With DD-RSH-CAM, we obtain for interstitial B in zinc-blende GaSb (F-43m) (remark: the guest may have taken a host atom's site) a shortest B–Sb bond length, q = +1 of 2.34 angstrom.